Calculated properties

| crystal | symmetry | case | theory | remark | theoretical energy band gap [eV] | experiment |
|---|---|---|---|---|---|---|
| YTaNbGe₂ | F222, no. 22 | - | PBEsol | doubtful: it relaxed to a cell whose proportions differ from the given one's by over 8% | 0.00 | - |
| Ti₂Ta₄Nb | P1̄, no. 2 | (010)-oriented surface, 18.3 Å thick | HSE06 | - | 0.00 | - |
| V₅WRu₄ | P4/mmm, no. 123 | (110)-oriented surface, 8.5 Å thick | PBEsol | - | 0.00 | - |
| NiBi₃ | Pnma, no. 62 | - | HSE06 | - | 0.00 | band gap = 0 eV (orthorhombic, a metal, no gap) |